Simulation summary

amorphous phase of In-Ga-Zn-O with 2:2:1 cation stoichiometry, O atom (bonded to 3 In; 2.36 Å from the defect) at interstitial H (charge -1; as a hydroxyl; nearest metals In at 2.6 Å, In at 2.6 Å, In at 2.8 Å, Zn at 3.1 Å and In at 3.2 Å) / HSE06 on r²SCAN geometries (remark: such values missed their lab check; a learned potential made the glass; metals trap two of the electrons, and in HSE06 such forms are almost never as stable as charge +1; includes a lasting rearrangement of the glass) / quadrupole coupling C_Q of ¹⁷O: 4.90 MHz
free-standing HfO2 slab (parent phase: tetragonal P42/nmc, orientation: (101), cation layers: 6), indexed on a 3.6 × 3.6 × 5.2 Å cell, bare, doped with 1 Ti for Hf per 45 Å² cell, dopants in the outermost cation layer / PBEsol on r²SCAN+rVV10 geometries (remark: not checked against measurements; includes the doped film's leaving its phase) / solution energy (taking up rutile TiO2 and giving off monoclinic HfO2): -0.675 eV per Ti / change on doping in the vacuum-level step (face near the dopants minus far face): 2.19 eV
*SiH3CH3 → *SiH2CH3 + *H over Cu(111) / harmonic transition-state theory on optB88-vdW//rev-vdW-DF2 (remark: the same calculation in rev-vdW-DF2 missed its lab check on barriers) / log10 of the forward rate constant in s⁻¹ (200 °C): 12.4 / log10 of the forward rate constant in s⁻¹ (300 °C): 12.5 / log10 of the forward rate constant in s⁻¹ (400 °C): 12.5 / log10 of the backward rate constant in s⁻¹ (300 °C, per site at unit coverages): 9.6 / log10 of the reaction probability per collision from the gas (300 °C): -0.8
isolated neutral Sr–Os atom pair, zero of energy at infinitely separated atoms, lowest electronic state obtained / scalar-relativistic CCSD(T) (remark: not checked against measurements; lacks spin-orbit coupling, which matters here) / interaction energy (1.1 Å apart): 140.8 eV / interaction energy (1.2 Å apart): 87.79 eV / interaction energy (1.3 Å apart): 54.67 eV / interaction energy (1.4 Å apart): 33.69 eV / interaction energy (1.5 Å apart): 20.38 eV / interaction energy (1.6 Å apart): 12.05 eV
tBuNH2 adsorbed on hydroxylated anatase TiO2(001), with 4.7 terminal OH per nm², coverage 0.78 per nm², reacted: C4H12N (with H from the surface, unbound) / RPBE-D3//r²SCAN+rVV10 (remark: not checked against measurements; the real surface's reconstruction is left out; other products may be lower) / reactive adsorption energy from the gas (negative if exothermic): -1.37 eV
bare Ru(0001), surface Ru atom (bonded to 9 Ru, and to F of the adsorbate; level with the adsorbate-free surface's top heavy atom; one of 2 alike) beside intact adsorbed SF4, coverage 0.99 per nm² / r²SCAN on r²SCAN+rVV10 geometries (remark: at best metastable, as a reacted form is lower) / Bader charge of Ru (ground state): 0.16 e / Bader charge of Ru (with the core hole, counting its charge): -0.13 e
orthorhombic platinum silicide (Pnma) / DFT-r2SCAN (remark: the lattice has imaginary phonons at 295 K in one or more functionals) / lattice constant a: 5.6155 Å / lattice constant b: 3.6107 Å / lattice constant c: 5.9511 Å; vs observed: a = 5.93 Å (oP8, on the paper's own axes)
gallium phosphide, point defect Zn_Ga, -1 charge state, 1 × 10²⁰ defects per cm³, excluding phonon scattering by free carriers / HSE06 (partly with r²SCAN force constants) + T-matrix and Boltzmann transport (remark: the same calculation in r2SCAN missed its lab check on dopants that give free carriers) / lattice thermal conductivity at 300 K (with only the defect's mass change): 113 W/(m K)
amorphous In-Zn mixed oxide with a molar In-to-Zn ratio of 1:5, Zn atom (bonded to 3 O; to 4 O without the defect; 2.40 Å from the defect) at interstitial H (charge -1; as a hydroxyl; nearest metals Zn at 2.4 Å, Zn at 2.5 Å, Zn at 2.5 Å, Zn at 2.6 Å and Zn at 2.7 Å) / DFT-r2SCAN (remark: not checked against measurements; a learned potential made the glass; metals trap two of the electrons, and in HSE06 such forms are almost never as stable as charge +1; includes a lasting rearrangement of the glass; without the cell's charged background, about 0.2 eV higher per unit of positive charge; with the core hole its sign may differ) / initial-state Zn 1s binding-energy shift (relative to its element's mean in the defect-free film): 1.06 eV / initial-state Zn 1s binding-energy shift (relative to the same atom without the defect): 1.35 eV
gaseous GeMe3(OH)⁺, doublet, cation of: hydroxytrimethylgermane / ωB97X-D3(BJ) / zero-point energy: 3.315 eV
an adlayer of atomic C on Si/Ti-terminated C54-TiSi2(131) (axes a < b < c), 1.11 nm² cell / r²SCAN+rVV10//rev-vdW-DF2 (remark: not checked against measurements; the surface itself rearranges; lies above a mixture of thinner and denser layers in rev-vdW-DF2; may be far too high, as forms that rebuild the surface were set aside) / mean formation energy per adsorbate (9.0 per nm², against CH4(g) and H2(g)): 2.09 eV
otherwise H-terminated Ge(001)-2×1, band of the umbrella of SiH3 bonded to Ge (2 modes per cell) at the reacting site after the step Si2H6(g) → SiH3* + SiH3* (at the two atoms of one dimer (bare Ge and bare Ge)), supercell cross-section 2.6 nm² / rev-vdW-DF2 (remark: not checked against measurements; the product may have lower forms) / infrared intensity (per cell, field normal to the surface): 200 km/mol